First-principles data

Cu(111) on La$_{2}$SiO$_{5}$(−101) by r²SCAN+rVV10 -> interlayer distance at the interface 1.98 angstrom
Sr$_{5}$Si$_{3}$ deposited on Si(110), with Se segregated at the interface by r²SCAN with HSE06 band edges (remark: this method failed its lab check) -> E$_{c}$ − E$_{F}$ at the interface 0.57 eV, E$_{F}$ − E$_{v}$ at the interface 0.55 eV